r²SCAN+rVV10 predicts that a top La atom (originally bonded to 9 F) carrying 1 CO on (0001) facet of LaF3 (surface unit cell of 1.33 nm²) has a La Bader charge of 2.38 e, a total net charge on the ligands (Bader) of 0.02 e, an outward relaxation of the La atom of 0.02 Å, a shortest La–surface bond length of 2.39 Å and a no. of La-surface bonds left of 9.

r2SCAN meta-GGA gives La substituting for Si in 4H-SiC (Wyckoff 2a site, 4-fold coordinated by C, mean neighbour distance 1.88 Å) a Q_Bader(La), q = +2 of 1.71 e, a Q_Bader(La), q = 0 of 1.65 e and a Q_Bader(La), q = -1 of 1.62 e.